Ge2O3 (R-3, #148), 2D sheet, 1 layer by rev-vdW-DF2 => electron affinity (EA) 2.4 eV
La-Ir-Co compound La6IrCo (R-3, #148), (10-10) surface plane, 7.8 Å film by HISS (remark: doubtful: it includes the strain energy of another functional's geometry) => surface energy σ 0.6 J m⁻²
Ti2SnN (titanium tin nitride) (R3m, #160), (11-20) surface plane, 9.2 Å film by r2SCAN meta-GGA => average nearest-neighbour interatomic distance 2.224 angstrom, film thickness t from the outermost nuclear positions 8.273 angstrom, minimum distance between any two atoms 1.925 angstrom
Co-Pd compound Co5Pd3 (R3m, #160), (11-20) surface plane, 3.9 Å film by r2SCAN+rVV10 => theoretical band gap 0.0 eV
Pd2Si (P31m), Sn substituting for Si (site 2 of 2), 1 in 9 by r2SCAN meta-GGA => electronic DOS in a window of about ±0.4 eV centered on the Fermi energy 0.206 states/eV per atom
ordered In0.5Ga0.5P0.5As0.5 (Pm, #6), neutral Ga vacancy (site 3 of 3), 24-atom cell, from the pure elements by GGA-PBEsol (remark: doubtful) => formation enthalpy 3.6 eV
Mg2Cd4S4TeSe (Cm, #8) by SevenNet-0 (machine-learned potential) => volume 27 Å^3/atom
NaAlP2Se6 (C2, #5), 2D sheet, 1 layer by r2SCAN+rVV10 => theoretical band gap 2.7 eV
Ca-Ga-Al compound Ca2Ga2Al5 (P4/mmm, #123), Si substituting for Ga, 1 in 8 by TM => electronic DOS in a window of about ±0.4 eV centered on the Fermi energy 0.331 states/eV per atom
Nb-Ni compound NbNi5 (F-43m, #216), vanadium substituting for Nb, 1 in 4 by r2SCAN meta-GGA => cell parameter a 6.504 angstrom, avg. dopant–NN distance (16 neighbors) 2.707 angstrom, volume change per atom -1.154 %
Y4AlS3 (yttrium aluminum sulfide) (Cmmm, #65), neutral Y vacancy (next to 2 Al and 4 S), 32-atom cell by HISS => electronic DOS in a window of about ±0.4 eV centered on the Fermi energy 0.255 states/eV per atom
CdAl4P4S (Cm, #8) by PET-OMAD-S (machine-learned potential) => volume 21 Å^3/atom